Computed values

[r2SCAN ΔSCF on r2SCAN+rVV10 geometries] adsorbate-free Co(0001), surface Co atom (bonded to 9 Co, and to Cl of the adsorbate; 0.1 Å above the adsorbate-free surface's top heavy atom; one of 6 alike) beside reacted BCl3 (split into BCl (on Co) and 2 × Cl (on Co)), 1.19 nm⁻² coverage (remark: its lab check passed, but had no case like this; other products may be lower; about the mean of a spin-split line): core-level Co 2p3/2 binding-energy shift (relative to the substrate's own line) = -0.11 eV, initial-state part of the Co 2p3/2 shift (relative to the substrate's own line) = -0.14 eV, final-state (screening) part of the Co 2p3/2 shift (relative to the substrate's own line) = 0.03 eV